Calculated properties

When GaB3N4 (P-43m) is calculated with B3LYP, the volume is 7.2 Å³/atom. When HfSeH2 (R3m) is calculated with vdW-DF-cx, the volume is 11.8 Å³/atom.